Simulation summary

| Crystal | Space group | Theory | Result |
|---|---|---|---|
| La2Co2Si2C | C2/m | DFT (r2SCAN) | mean Bader atomic volume of lanthanum 21.4 Å3; mean Bader atomic volume of cobalt 14.0 Å3; mean Bader atomic volume of silicon 20.3 Å3; mean Bader atomic volume of carbon 12.8 Å3 |
| Rb3PrAc2Se6 | C2/m | r2SCAN+rVV10 | mean Bader atomic volume of rubidium 29.4 Å3; mean Bader atomic volume of praseodymium 21.5 Å3; mean Bader atomic volume of actinium 26.1 Å3; mean Bader atomic volume of selenium 42.7 Å3 |
| Ca2ScIr4Ge3 | No. 115 | DFT (r2SCAN) | mean Bader atomic volume of calcium 13.2 Å3; mean Bader atomic volume of scandium 10.6 Å3; mean Bader atomic volume of iridium 24.8 Å3; mean Bader atomic volume of germanium 16.4 Å3 |
| HfMoCr4 | F-43m | DFT (r2SCAN) | mean Bader atomic volume of hafnium 13.1 Å3; mean Bader atomic volume of molybdenum 17.5 Å3; mean Bader atomic volume of chromium 13.0 Å3 |
| Ba2AgZn3In4 | No. 115 | DFT (r2SCAN) | mean Bader atomic volume of barium 28.2 Å3; mean Bader atomic volume of silver 25.0 Å3; mean Bader atomic volume of zinc 22.1 Å3; mean Bader atomic volume of indium 27.8 Å3 |
| Ni5Cu2Al | No. 55 | DFT (r2SCAN) | mean Bader atomic volume of nickel 11.9 Å3; mean Bader atomic volume of copper 11.4 Å3; mean Bader atomic volume of aluminum 5.2 Å3 |
| K2NaUTe4 | No. 10 | r2SCAN+rVV10 | mean Bader atomic volume of potassium 22.7 Å3; mean Bader atomic volume of sodium 10.0 Å3; mean Bader atomic volume of uranium 22.4 Å3; mean Bader atomic volume of tellurium 51.9 Å3 |
| Ac2ZnPtO6 | P21/c | DFT (r2SCAN) | mean Bader atomic volume of zinc 8.1 Å3; mean Bader atomic volume of platinum 12.0 Å3; mean Bader atomic volume of actinium 20.2 Å3; mean Bader atomic volume of oxygen 11.8 Å3 |